Computed values

With transition-state theory on ωB97M(2)//PBE0-D3(BJ), we obtain for the gas-phase reaction Ge(tBu)Cl3 → GeHCl3 + Me2C=CH2 (remark: not checked against measurements) a log10 of the high-pressure rate constant in s⁻¹ (200 °C) of -27.5, a log10 of the high-pressure rate constant in s⁻¹ (300 °C) of -20.4 and a log10 of the high-pressure rate constant in s⁻¹ (400 °C) of -15.3.